{"compound": "orthorhombic ZnSiN2", "space_group": "Pna21", "system": "temperature: 300, grain: 20", "method": "DFT-PBEsol", "lattice thermal conductivity in its best direction at 300 K by the Boltzmann equation in PBEsol [W/(m K)]": 60.03, "mean lattice thermal conductivity with one isotope of each element at 300 K by the Boltzmann equation in PBEsol [W/(m K)]": 54.66, "share of the heat-carrying phonons' scattering that is by four-phonon collisions at 300 K by the Boltzmann equation in PBEsol [%]": 4.4, "free path beyond which half of the heat is carried at 300 K by the Boltzmann equation in PBEsol [nm]": 713.1, "lattice thermal conductivity along a at 300 K by the Boltzmann equation in PBEsol [W/(m K)]": 47.55, "lattice thermal conductivity along b at 300 K by the Boltzmann equation in PBEsol [W/(m K)]": 50.91}
{"compound": "chalcopyrite zinc silicon diarsenide", "space_group": "I-42d, #122", "system": "temperature: 300", "method": "DFT-PBEsol", "lattice thermal conductivity in its best direction at 300 K by the Boltzmann equation in PBEsol [W/(m K)]": 20.16, "mean lattice thermal conductivity with one isotope of each element at 300 K by the Boltzmann equation in PBEsol [W/(m K)]": 19.92, "share of the heat-carrying phonons' scattering that is by four-phonon collisions at 300 K by the Boltzmann equation in PBEsol [%]": 12.1, "free path beyond which half of the heat is carried at 300 K by the Boltzmann equation in PBEsol [nm]": 280.2, "lattice thermal conductivity along a at 300 K by the Boltzmann equation in PBEsol [W/(m K)]": 20.16, "lattice thermal conductivity along b at 300 K by the Boltzmann equation in PBEsol [W/(m K)]": 20.16, "experiment": "thermal conductivity 14 W/(m K) (298 K)"}